Computed values

Crystal  System  Method  ⟨q_Bader⟩ over 2 O atoms at 1.8 Å from the defect centre [e]  ⟨q_Bader⟩ over 2 O atoms at 1.9 Å from the defect centre [e]  Bader charge on a single O atom at 2.0 Å from the defect centre [e]  Bader charge on a single O atom at 2.2 Å from the defect centre [e]  Bader charge on a single O atom at 2.3 Å from the defect centre [e]  ⟨q_Bader⟩ over 2 Hf atoms at 3.4 Å from the defect centre [e]
monoclinic HfO2  Tc atom occupying a Hf lattice site, in the q = +3 charge state  r2SCAN  -0.96  -1.08  -1.12  -1.22  -1.26  2.66